DFT results

Rb2Sb2Al2O7 (P-3m1), Cl substituting for O (5-fold site), 1 in 14
functional: GGA-PBEsol
energy of substitution: 2.72 eV

TiPt2S5Se (#156), As at the Se position, on 1 of 4 sublattice sites
functional: rev-vdW-DF2
remark: doubtful: it includes the strain energy of another functional's geometry
energy of substitution: 1.46 eV